Calculated properties

When Pb8Zr4Ti3GeO24(110) surface (I4mm) is calculated with r2SCAN, the E_surf is 0.91 J m-2.
We ran r2SCAN on SrIrP(201) surface (P213) and found that its E_surf is 1.19 J m-2.
When NaLi6Au5(100) surface (Immm) is calculated with r2SCAN, the E_surf is 0.61 J m-2.
We ran PBEsol on rock-salt ThGe(100) surface and found that its E_surf is 1.01 J m-2.
When Ca2Pd3Cu(11-23) surface (R-3m) is calculated with r2SCAN, the E_surf is 1.14 J m-2.
When Ca3Ga2N4(001) surface (C2/c) is calculated with r2SCAN, the E_surf is 1.20 J m-2.
We ran r2SCAN on Na23Ba6Ag(110) surface (Fm-3m) and found that its E_surf is 0.28 J m-2.
When Mg4(CN2)N2(210) surface (Pnma) is calculated with r2SCAN, the E_surf is 1.05 J m-2.
When B20 CoSi(210) surface (P213) (no spin) is calculated with r2SCAN, the E_surf is 2.25 J m-2.
We ran r2SCAN on RbMo3Se3(10-10) surface (P63/m) and found that its E_surf is 0.18 J m-2.
When Hf3ZrC2(10-17) surface (R-3m) is calculated with r2SCAN, the E_surf is 2.45 J m-2.
When the (121) surface of ScAg4 (I4/m) is calculated with r2SCAN, the E_surf is 1.21 J m-2.
We ran PBEsol on the (111) surface of Sr3CuZr4(AsO4)8 (P1) (remark: perhaps lowered by a distortion) and found that its E_surf is 0.48 J m-2.
When Ba2InNbO6(211) surface (Fm-3m) is calculated with r2SCAN, the E_surf is 1.30 J m-2.
When BaSc2S4(001) surface (Pnma) is calculated with r2SCAN, the E_surf is 0.73 J m-2.
We ran r2SCAN on La3Ni6Al2(211) surface (Im-3m) and found that its E_surf is 1.13 J m-2.
We ran r2SCAN on ZrNi4In(100) surface (F-43m) and found that its E_surf is 1.92 J m-2.
When AgCd2GaS4(100) surface (Pmn21) is calculated with r2SCAN, the E_surf is 0.43 J m-2.
We ran r2SCAN on Ba7Sr8CuO16(111) surface (C2/m) and found that its E_surf is 0.45 J m-2.
When the (105) surface of Ac3P2S (Immm) is calculated with r2SCAN, the E_surf is 0.80 J m-2.
When TaNbV2Ni2(010) surface (Amm2) (no spin) is calculated with r2SCAN, the E_surf is 2.83 J m-2.
When ScTe2(114) surface (Immm) is calculated with r2SCAN+rVV10, the E_surf is 0.50 J m-2.
When Ag8Zn3NiSc4F28(01-1) surface (P-1) is calculated with r2SCAN (remark: may be polar), the E_surf is 0.59 J m-2.
When Sb4As3Te(10-1) surface (Pm) is calculated with r2SCAN+rVV10, the E_surf is 0.30 J m-2.